LiCu2Sn (P63/mmc), compare: mixture
functional: DFT-LDA
LDA equilibrium volume: 14.14 Å3/atom
energy of formation ΔE_f (DFT-LDA): -0.219 eV per atom

Ag4Cd3Sn (Pmma), compare: mixture
functional: DFT-LDA
LDA equilibrium volume: 18.02 Å3/atom
energy of formation ΔE_f (DFT-LDA): -0.039 eV per atom